| Compound | Symmetry | System | Method | Remark | Result |
|---|---|---|---|---|---|
| α-Al2O3 | R-3c | Na on Al's site, charge 0, spin 1, about C1 symmetry, nucleus: Al with 6 O at 1.78 to 2.03 Å, 1.96 Å from the atom with the most spin, mean of 2 alike | r2SCAN on HSE06 geometries | - | ²⁷Al nuclear quadrupole coupling constant (NQCC) 4.45 MHz; Voronoi spin population of the atom -0.006 electrons |
| reaction Ti(N(CH3)2)3(Cp)* → Ti(N(CH3)2)2(Cp)* + N(CH3)2* on Si/Ti-terminated C54-TiSi2(131) (axes a < b < c) | - | - | optB88-vdW//rev-vdW-DF2 | the same calculation in rev-vdW-DF2 missed its lab check | saddle-point energy with respect to the gaseous reactant -1.19 eV |
| dimer-reconstructed Si(100)-(2×1) surface with each dimer atom capped by one H | - | etch step Cl(g) → Cl (on its neighbour Si), with the surface's Si-Si parted (the first reaction of Cl• near the Si-Si back bond of (*Si)2(*SiH)SiCl), 1.18 nm² cell | rev-vdW-DF2//r2SCAN+rVV10 | r2SCAN+rVV10 missed its lab check on barriers; a barrierless path may exist; another bond may react more easily; its electronic state is in doubt; semilocal DFT tends to lower or remove radicals' barriers; the etchant has already bound at the start; the path was followed in a higher electronic state; the saddle covers only part of the step; the saddle may be that of another motion | activation barrier in the reverse direction 0.08 eV |
| monoclinic Al₇BN₈ | #8 | interstitial chromium, an ordered alloy, with the pure elements as reservoirs | rev-vdW-DF2 with HSE06 band edges | a lower state may be missing; not checked against measurements | formation energy (EF = Eg/2) 3.94 eV; thermodynamically stable charge state at EF = E_VBM + Eg/2 1 e |
| Te_S + V_S pair on opposite faces of a free-standing 2H-MoS₂ monolayer | - | - | r2SCAN+rVV10 | a lower bound, as the guest's own compounds aren't counted; not checked against measurements | Mo-rich formation energy for charge state q = 0, with tellurium supplied from solid Te 1.48 eV; S-rich formation energy for charge state q = 0, with tellurium supplied from solid Te 4.26 eV |
| the reaction AlH(CH3)2* → Al(CH3)2* + H* on Al/Ir-terminated IrAl(110) precovered with 7.8 CH3 per nm² | - | 1.02 nm² cell | harmonic transition-state theory on r2SCAN+rVV10//rev-vdW-DF2 | the same calculation in rev-vdW-DF2 missed its lab check on clean surfaces' barriers; an adsorbed state may be short-lived; the surface itself rearranges; the layer rearranges into a higher form than its reference, and a lower one may exist | log10 of the forward rate constant in s⁻¹ at 200 °C 5.3; log10 of the forward rate constant in s⁻¹ at 300 °C 6.2; log10 of the forward rate constant in s⁻¹ at 400 °C 6.9; base-10 logarithm of the per-site reverse rate constant in s⁻¹ at 300 °C and unit coverages 0.3 |
| protonolysis reaction SiClF₂CH₃(g) + HF(g) → SiClF₃(g) + CH₄(g) | - | - | r2SCAN-D4//ωB97X-D3(BJ) | - | ΔH_rxn at 298 K -133.1 kJ/mol |
| interstitial oxygen near the interface of a HfO₂/SiO₂ stack on Si₀.₅Ge₀.₅(001) strained to the Si lattice | - | 0.1 Å into the amorphous SiO2 from interface 1, the upper (001) face of Si0.5Ge0.5 against SiO2, bonded to 2 Si at charge 0, bonded to 2 Si at charge -2 | HSE06 | one site in one model; one charge is only metastable; the defect moves or rebonds away from this site; not converged with the cell's size; this method missed its lab check | Et − Ev (-1/-2), Si₀.₅Ge₀.₅ 0.96 eV; trap depth below the Si₀.₅Ge₀.₅ conduction band edge, -1/-2 transition -0.23 eV; thermodynamic charge-state transition energy (-1/-2) measured from the valence band top of amorphous SiO₂ 5.45 eV; CTL (-1/-2) depth below the a-SiO₂ CBM 2.02 eV; thermodynamic charge-state transition energy (-1/-2) measured from the valence band top of amorphous HfO₂ 4.67 eV; CTL (-1/-2) depth below the a-HfO₂ CBM 0.88 eV |